Computed values

| Compound | Symmetry | Functional | Intensity reflection coefficient at 450 nm [%] | Intensity reflection coefficient at 550 nm [%] | Intensity reflection coefficient at 633 nm [%] | Intensity reflection coefficient at 650 nm [%] |
|---|---|---|---|---|---|---|
| AgPdNi2Sc4 | R-3m | DFT-r2SCAN | 34 | 42 | 43 | 44 |
| SrLa3Ru | Cmmm | DFT-r2SCAN | 50 | 53 | 52 | 52 |
| NiWHf2 | P4/mmm | DFT-r2SCAN | 46 | 55 | 57 | 57 |
| Mo3B2 | Immm | DFT-r2SCAN | 52 | 54 | 56 | 57 |
| Zr4GaGe7 | I-4m2 | DFT-r2SCAN | 56 | 57 | 56 | 56 |
| AgMg2Sr | Cmcm | DFT-r2SCAN | 75 | 64 | 57 | 57 |
| MgCu8 | I4/mmm | DFT-r2SCAN | 55 | 65 | 82 | 85 |
| AuRh2Ta | P4/mmm | DFT-r2SCAN | 63 | 60 | 59 | 58 |
| MoNb2Sb | Ama2 | DFT-r2SCAN | 56 | 62 | 61 | 61 |
| Ga2Y5Ge | I4/mcm | DFT-r2SCAN | 35 | 41 | 54 | 56 |
| NdCu2Ge2 | I4/mmm | DFT-r2SCAN | 50 | 47 | 52 | 53 |
| Zn8Ag3Mg | P3m1 | DFT-r2SCAN | 74 | 71 | 68 | 68 |
| Au6RhZr2 | C2/m | DFT-r2SCAN | 50 | 53 | 53 | 53 |
| MoNb6Ta5 | Cmmm | DFT-r2SCAN | 53 | 51 | 52 | 53 |
| Ta3GeB2 | P63/mmc | DFT-r2SCAN | 48 | 51 | 54 | 55 |
| PdErSi | Pmmn | DFT-r2SCAN | 48 | 47 | 47 | 48 |